DFT results

| crystal | system | method | remark | result |
|---|---|---|---|---|
| hydroxylated monoclinic HfO₂(1̄11) surface (2.3 terminal OH/nm², 2.3 bridging OH/nm²) | C atom (bonded to O and Co, and to O of the surface) of intact adsorbed Co(CO)3(NO), adsorbed at an areal density of 0.76/nm² | r²SCAN ΔSCF on r²SCAN+rVV10 geometries | its lab check passed, but had no case like this; a bond of the surface opens; less sure, as electrons probably drifted into a level that the hole pulls down | C 1s binding energy (referenced to the vacuum level of the adsorbate-free surface, calibrated to one measured line) 292.41 eV |
| C_O + H near the interface of amorphous HfO₂ on amorphous InGa₃Zn₂O₈ | depth in a-HfO₂ = 0.1 Å, relative to interface 1 | HISS | one site in one model; shallow levels aren't counted; the passivant doesn't stay bonded at the defect; includes a wider rearrangement of the stack; its depth differs with its charge | most stable defect charge state with the Fermi energy at the amorphous InGa₃Zn₂O₈ valence-band edge 7 e; stable charge state at the CBM of amorphous InGa₃Zn₂O₈ 5 e |
| CH₃CHC* dissociation to CH₂CHC* and H* on Mo/Si-terminated t-MoSi₂(110) | - | harmonic transition-state theory on optB88-vdW//rev-vdW-DF2 | the same calculation in rev-vdW-DF2 missed its lab check on barriers | lg(k_fwd/s⁻¹) at 200 °C 4.8; lg(k_fwd/s⁻¹) at 300 °C 6.1; lg(k_fwd/s⁻¹) at 400 °C 7.0; base-10 logarithm of the per-site reverse rate constant in s⁻¹ at 300 °C and unit coverages 6.5 |
| bond scission step RhF₃* → RhF₂* + F* on the Al/Rh-terminated (110) facet of RhAl at an initial coverage of 3.0 Cl* per nm² | 1.01 nm² surface supercell | optB88-vdW//rev-vdW-DF2 | the same calculation in rev-vdW-DF2 missed its lab check on clean surfaces' barriers; the saddle has no imaginary mode on a rigid slab; the saddle is mainly another motion than the bond's breaking; the clean surface's value is doubtful; further bonds break past the saddle | ΔETS relative to the clean surface (gas-phase reference for both) -0.96 eV |
| [As(C₂O₄)(OH)₂]⁻ anion in water | seesaw, singlet, ligand bound by 2 carboxyl O; ligand, in any protonation state: oxalate | ωB97M-V/SMD//B3LYP-D4 with 12 explicit outer waters | - | summed IAO partial charge of the outer waters -0.22 e |
| pristine Ru(0001) slab | band of the symmetric Ru-C stretch of CH3 bonded to three Ru (one mode per cell) at the reacting site before the step Me* + H* → CH4 (earlier: CH4 dissociates at a bond to H), 1.0 nm² supercell | r²SCAN+rVV10 | - | mean bond distance of the stretching bonds 2.286 Å; longitudinal Cartesian force constant between the bonded atoms 2.2 eV/Å² |
| diffusion of titanium along a Σ7 (321)[1̄11] symmetrical tilt grain boundary in face-centered cubic rhodium | - | r2SCAN meta-GGA | this method missed its lab check | relative energy of substitutional Ti, referenced to the most stable Ti state there 0.00 eV; substitutional titanium–rhodium vacancy pair energy relative to the most stable titanium state there 0.99 eV; interstitial or interstitialcy Ti defect energy, with the most stable Ti state there as zero 1.58 eV |
| alpha-quartz silicon dioxide | complex formed by a Zr substitutional on Si and a vacancy on the O sublattice, overall spin moment 0 μB when the defect charge is +2, 1 μB when it is +1, metastable arrangement when it is +1 | HISS | it has rearranged away from the named sites; one charge is never the lowest (negative U); an unsure charge correction; one vibration describes it poorly; such values missed their lab check | Huang–Rhys factor on the q = +2 potential energy surface, starting from the q = +1 structure 43; 1D effective phonon energy ħΩ, charge +2, +2/+1 CCD 25 meV; Huang–Rhys factor on the q = +1 potential energy surface, starting from the q = +2 structure 72; 1D effective phonon energy ħΩ, charge +1, +2/+1 CCD 24 meV; emission bandwidth at 0 K for hole capture by a center of charge +1 0.49 eV |
| amorphous oxide with a metal composition of In:Ga:Zn = 3:1:1 | O atom (bonded to 2 In and 2 Ga; 2.50 Å from the defect) at an O vacancy with one H 2.8 Å away (charge -1; as H on metal; the missing O was bonded to 3 In and 1 Ga; the metals nearest to the vacant site are Ga at 1.4 Å, In at 2.0 Å, In at 2.5 Å, In at 3.6 Å and Ga at 3.9 Å) | r2SCAN meta-GGA | not checked against measurements; a learned potential made the glass; metals trap two of the electrons, and in HSE06 such forms are almost never as stable as charge +1; without the cell's charged background, about 0.2 eV higher per unit of positive charge; with the core hole its sign may differ | initial-state oxygen 1s core-electron binding energy minus its mean value in the film without defects -0.13 eV; ΔEB(O 1s, initial state) with respect to the same site in the defect-free cell -0.24 eV |
| zinc-blende Si₀.₅Ge₀.₅ | complex formed by a B substitutional on Si and interstitial F, an ordered alloy, charge -1, spin 1/2, about C3v symmetry, nucleus: Si with 4 Ge at 2.40 to 2.41 Å, 3.83 Å from the atom with the most spin, mean of 3 alike | PBEsol on HSE06 geometries | this charge is never the stable one; probably depends on the cell's size; rough, as it's sensitive to the k-mesh; the isotropic part lacks core polarization | Si-29 contact hyperfine constant -9.35 MHz; ²⁹Si dipolar hyperfine coupling T (A∥ = a_iso + 2T) 0.10 MHz |
| hydroxylated Al₂O₃(0001) of the α phase, with 15.3 bridging OH groups per nm² | reaction O-H* + (O)2Zr(NEtMe)2* → (O)3Zr(NEtMe)* + HNEtMe (later ligand exchange; following O-H* + Zr(NEtMe)4 → O-Zr(NEtMe)3* + HNEtMe and then O-H* + O-Zr(NEtMe)3* → (O)2Zr(NEtMe)2* + HNEtMe; the grafted Zr is bonded to two O and one OH of the surface), 1.37 nm² surface cell | r²SCAN+rVV10 | - | zero-point correction to the reaction barrier -0.08 eV; zero-point energy correction to ΔE, products separated 0.02 eV |
| otherwise H-terminated Si(001)-2×1 | band of the bend of SiH bonded to Ge and two Si (2 modes per cell) at the reacting site after the step Ge2H6(g) → Ge2H5* + H* (at the two atoms of one dimer (bare Si and bare Ge)), 2.4 nm² supercell | rev-vdW-DF2 | not checked against measurements; the product may have lower forms | infrared intensity per cell for polarization perpendicular to the surface 13 km/mol |